* orthorhombic AlHfGe (space group Cmcm), (001) plane strained biaxially by -0.75%: vdW-DF-C09 density of states N(E) averaged over approximately EF ± 0.2 eV 0.434 states/eV per atom